Calculated properties

Q: What does ωB97M-V//ωB97X-D3(BJ) give for the gas-phase dissociation SnEt4⁺ → SnEt3⁺ + C2H5 (remark: not checked against measurements)?
A: The energy of dissociation at 0 K is 0.93 eV.

Task: estimate the r2SCAN+rVV10 result for the etch step (*N)2SiF2 + HF(g) + H2O(g) → (*N)SiF3 + *NH + H2O(g) (HF breaking the Si-N back bond, with H2O as the proton's relay; once the site has reacted with 1 HF) on amorphous Si3N4 surface with 4.3 F/nm² and 4.3 NH/nm² (fourfold-coordinated Si, initially 1.58/1.58 Å from its F neighbors and 1.72/1.74 Å from its N neighbors, 1.72 Å bond dissociates, 1.16 nm² simulation cell) (remark: one patch of a glass that a learned potential made; one site of one small amorphous model; the saddle covers only part of the step; the surface is metastable, as it has a lower form).
Answer: change Δp in the outward component of the cell's electric dipole moment from the starting surface to the activated complex 0.21 e Å, TS Hirshfeld charge (reacting N atom) -0.31 e, TS Hirshfeld charge (reacting Si atom) 0.53 e, TS Hirshfeld charge (reacting F atom) -0.18 e and TS Hirshfeld charge (reacting O atom) -0.16 e

Q: What does r2SCAN ΔSCF on r2SCAN+rVV10 geometries give for a Ge atom (in Cl3GeH2HfO3; bonded to 3 O, and to O of the surface) of the adsorbed product of the step Ge-O-H* + HfCl4 → Ge-O-HfCl3* + HCl (earlier: GeCl4 binds at O-H and loses Cl as HCl, then H2O replaces the grafted group's Cl with OH, releasing HCl (three times)) on (101) face of alpha-cristobalite SiO2 carrying 4.9 hydroxyls per square nanometre as single silanols (coverage = 0.61/nm2) (remark: not checked against measurements; a 3p hole stands in for the 3d one; the product may have lower forms)?
A: The Ge 3d5/2 BE shift from Ge with 4 bonded Cl neighbors in GeCl4 vapor is -1.61 eV, the Ge 3d5/2 binding-energy shift excluding final-state relaxation, relative to Ge coordinated to 4 Cl in gaseous GeCl4 is -1.29 eV and the Ge 3d5/2 final-state shift (screening part only) vs. Ge bonded to 4 Cl in GeCl4(g) is -0.32 eV.

Task: estimate the r2SCAN ΔSCF on HSE06 geometries result for an O atom (bonded to 2 Si at 1.59 to 1.66 Å with an angle of 134°; 3.4 Å from the defect's centre; 1.5 Å into the amorphous SiO2 from the interface) at a Ge dangling bond (backed by two Si and one Ge) (charge -1; 0.3 Å into the Si0.5Ge0.5 from the interface) in a stack of SiO2/Si0.5Ge0.5(001) stack (unstrained substrate) (remark: atoms' shifts narrowly missed their lab check; one small model of the interface; the alloy is an ordered stand-in).
Answer: XPS binding-energy shift of O 1s from the same atom's defect-free value -0.76 eV

Task: estimate the rev-vdW-DF2 result for the dissociation of adsorbed Mo(NH3)Br2 into adsorbed Mo(NH3)Br and Br on Mo/N-terminated β-Mo2N(001) (remark: this method missed its lab check).
Answer: E_a from the adsorbed reactant 0.53 eV

Task: estimate the LAK + defect scattering theory result for chlorine incorporated on the osmium sublattice in cubic OsAl (Pm-3m) (remark: not checked against measurements; spin-orbit coupling would change it).
Answer: dilute-limit defect resistivity per at.% 12.5 μΩ cm per at.%

Q: What does r²SCAN give for an O atom (bonded to 1 In and 3 Zn; 3.30 Å from the defect) at an O vacancy (charge 0; the missing O was bonded to 1 In and 3 Zn; nearest metals Zn at 1.7 Å, In at 1.9 Å, Zn at 2.1 Å, Zn at 2.4 Å and Zn at 3.2 Å) in amorphous In-Zn oxide (In:Zn = 1:3) (remark: not checked against measurements; a learned potential made the glass; it may ionize in a larger cell; with the core hole its sign may differ)?
A: The ΔE_B(O 1s, initial state) with respect to the pristine-film O average is -0.05 eV and the change in the atom's initial-state O 1s binding energy on introducing the defect is -0.21 eV.

Task: estimate the B2GP-PLYP-D3(BJ)//ωB97X-D3(BJ) result for the reaction TiOBr(g) → TiO(g) + Br(g) (remark: not checked against measurements).
Answer: bond cleavage energy at 0 K 4.00 eV

Q: What does ωB97M-V//ωB97X-D3(BJ) give for gaseous WS2 (name: tungsten disulfide) (remark: a ground state's spin is unsure)?
A: The W 5d character of the orbital vacated on vertical ionization is 59 %, the S 3p character of the orbital vacated on vertical ionization is 35 %, the fraction of the vertically ionized orbital outside the occupied free-atom shells is 6 % and the RMS radius of the orbital vacated by vertical ionization is 1.7 Å.

Q: What does r2SCAN+rVV10 give for the reaction Ru(dmbd)(CO)3 → Ru(dmbd)(CO)2* + CO* (Ru(dmbd)(CO)3 = tricarbonyl(2,3-dimethylbutadiene)ruthenium) at a full inhibitor layer of acetylacetone (enol) (bound by Hacac → C5H7O2* + ½ H2; 2.5 per nm²), less one molecule per cell, on bare Ru(0001) (1.57 nm² cell) (remark: not checked against measurements)?
A: The E(adsorbed products) − E(separated reactants) is -3.39 eV.

Q: What does r2SCAN+rVV10 give for BI3 adsorbed on bare Cu(111) (coverage 1.14 per nm², intact) (remark: at best metastable, as a reacted form is lower in r2SCAN+rVV10)?
A: The deformation energy of the surface is 0.05 eV, the adsorbate preparation energy is 2.14 eV, the interaction energy between the distorted adsorbate and distorted surface is -4.62 eV, the E_ads,nl (nonlocal dispersion part of the adsorption energy) is -0.78 eV, the ZPE change on adsorption is -0.03 eV and the highest-frequency harmonic mode of the adsorbate is 430 1/cm.

Task: estimate the scalar-relativistic CCSD(T) result for an isolated pair of neutral Tc and Sb atoms (lowest electronic state found, relative to the separate atoms) (remark: not checked against measurements; less sure, as one determinant describes the pair poorly).
Answer: interaction potential at an internuclear distance of 1.4 Å 48.17 eV and interaction potential at an internuclear distance of 1.5 Å 31.54 eV